Simulation summary

DFT-r2SCAN gives Sr3GaAl3 intermetallic (C2/m) an optical reflectivity R at 450 nm of 49 %, an optical reflectivity R at 550 nm of 50 %, an optical reflectivity R at 633 nm of 50 % and an optical reflectivity R at 650 nm of 50 %.
r²SCAN+rVV10 gives the potassium thulium yttrium sulfide K3TmY2S6 (C2/m) a mean K Bader volume of 20.5 Å^3, a mean Tm Bader volume of 14.5 Å^3, a mean Y Bader volume of 14.5 Å^3 and a mean S Bader volume of 32.9 Å^3.
r²SCAN+rVV10 shifted to the HSE06 gap predicts that CeCl3F (C2/m) has a n(589 nm) at 7° from the a axis of 2.47, a principal refractive index at 589 nm (axis nearly normal to the ab plane) of 2.55 and a n (E ∥ b, λ = 589 nm) of 2.87.
DFT-r2SCAN predicts that IrSb (P63/mmc) has an Ir 5d PDOS at EF (states/eV/Ir atom) of 0.46, a Sb 5s PDOS at EF (states/eV/Sb atom) of 0.066 and a Sb 5p PDOS at EF (states/eV/Sb atom) of 0.30.
r²SCAN + SOC gives lead titanate (PbTiO3) (R-3) a r2SCAN band gap with spin-orbit coupling of 2.38 eV.
DFT-r2SCAN gives Sc2Rh5CuB2 (P4/mbm) a ρλ product along the least favorable axis of 32.8 ×10⁻¹⁶ Ω m².
DFT-r2SCAN predicts that the gold gallium germanide Au5Ga2Ge2 (C2/m) has a magnitude of CQ(Ge) of 27.2 MHz and a position of the highest-frequency peak in the germanium NQR spectrum of 4.53 MHz.
r²SCAN+U predicts that the strontium chromium fluoride SrCrF5 (C2/c) has a bulk modulus divided by modulus of rigidity of 2.61, a longitudinal sound velocity of 5.45 km/s, a vt of 2.74 km/s, an average elastic wave velocity vm of 3.08 km/s, a ΘD of 366 K and a minimum lattice thermal conductivity of 0.97 W/mK.
DFT-r2SCAN gives the iron palladium telluride FePd6Te (P4/mmm) a real part of the dielectric constant at a wavelength of 633 nm of -7.6 and a dielectric loss factor ε″ at 633 nm wavelength of 31.
DFT-r2SCAN predicts that the potassium ytterbium mercury fluoride K2YbHgF6 (C2) has a formation energy from the elements of -2.98 eV/atom.
DFT-r2SCAN gives Ca2Al3Sn intermetallic (R-3m) an Al 3p PDOS per atom integrated over occupied states of 2.5, an EF-referenced center of mass of the occupied Al 3p partial DOS of -3.07 eV, a Sn 5s PDOS per atom integrated over occupied states of 1.4, an EF-referenced center of mass of the occupied Sn 5s partial DOS of -7.38 eV, a Sn 5p PDOS per atom integrated over occupied states of 3.3 and an EF-referenced center of mass of the occupied Sn 5p partial DOS of -2.80 eV.
DFT-r2SCAN gives Ra2CuP2O8 (C2/m) a mean atomic volume of 17.0 A^3/atom.
r²SCAN+rVV10 predicts that PuSrH2Cl8 (C2/m) has a conduction-band density-of-states effective mass of 18 m₀, a NC (300 K) of 1.9e+21 cm^-3, an energy separation to the next conduction band of the same spin of 0.35 eV, an absolute energy difference between the majority- and minority-spin conduction band edges of 1.00 eV, a mh of 8.3 m₀ and a density of states effective mass of holes of 4.3 m₀.
DFT-r2SCAN gives the magnesium silver germanide Mg5Ag6Ge (Immm) an Ag 4d PDOS at EF (states/eV/Ag atom) of 0.028, a Ge 4s PDOS at EF (states/eV/Ge atom) of 0.072 and a Ge 4p PDOS at EF (states/eV/Ge atom) of 0.41.
r²SCAN+U gives the magnesium chromium tantalum oxide Mg2CrTaO6 (P21/m) a stiffness matrix element C46 of 2.3 GPa.
DFT-r2SCAN predicts that L21 AlZnCu2 has a NN Cu–Al separation of 2.54 angstrom and a NN Cu–Zn separation of 2.54 angstrom.